Calculated properties

Crystal	Symmetry	Case	Theory	DOS within ~0.2 eV of E_F [states/eV per atom]
Ag2CuSn	Pmn21	-0.8% biaxial strain in the (100) plane	DFT-LDA	0.259